Pm-3m TiIr3(100) deposited on P63/mmc NiSb(10-10) was studied in r2SCAN+rVV10, where its work of separation equals 3.00 J/m², its shortest distance across equals 2.43 Å and its contact potential equals 0.365 eV.

P4/nmm LaCuOS(001) with a Fdd2 Au2O3(110) overlayer was studied in r2SCAN+rVV10 with HSE06 band edges, where its valence offset (film less substrate) equals -0.556 eV and its conduction offset (film less substrate) equals -0.912 eV.